formula; space group; system; theory; remark; result
Mg2AgGaTe4; I-42m, no. 121; +3% uniaxial strain along [001]; hybrid DFT (HSE06); without LO-TO splitting; ω_max(Γ) 261 cm-1
K2PdSe2; Immm; -; r2SCAN+D3(BJ); -; V/N 26.3 A^3/atom
SrThBr6; R-3, no. 148; on the lattice of SrThCl6; DFT (r2SCAN); -; frequency of the lowest Γ-point optical mode (negative values denote imaginary frequencies) 27.93 cm-1
Zn3Pb3Se5Te; P3m1; -; DFT (r2SCAN); without LO-TO splitting; ω_max(Γ) 214 cm-1
NaHS (sodium bisulfide); I4/m, no. 87; +1.2% biaxial strain in the (001) plane; DFT (r2SCAN); -; ε_zz (z normal to the (001) plane) -0.136 %
full-Heusler MnCo2Sn; -; -1.5% uniaxial strain along [110]; DFT (PBEsol); -; frequency of the lowest Γ-point optical mode (negative values denote imaginary frequencies) 204.8 cm-1
VTiCN; R3m, no. 160; at 7.5 GPa; HISS; -; "density of electronic states g(E) within roughly 0.2 eV on either side of the Fermi level 0.273 states/eV per atom; mean magnitude of the group velocity on the Fermi surface 6.191 10⁵ m/s"
Ca6AgAuSn4; I4/mmm; -; SOGGA; -; density of electronic states g(E) within roughly 0.4 eV on either side of the Fermi level 0.457 states/eV per atom
InGa4P4Sb; R3m, no. 160; +6.75% shear strain between [11-20] and [1-100]; DFT (PBEsol); without LO-TO splitting; ω_max(Γ) 364 cm-1
LaAuZnSb2; P3m1, no. 156; -; hybrid DFT (HSE06); -; bulk modulus B 57 GPa
TaNbVN3; Amm2, no. 38; -; DFT (PBEsol); doubtful; intrinsic resistivity at 300 K 40.7 micro-ohm cm
MgGePAs; R3m, no. 160; -; DFT (PBEsol); -; frequency of the lowest Γ-point optical mode (negative values denote imaginary frequencies) 66.87 cm-1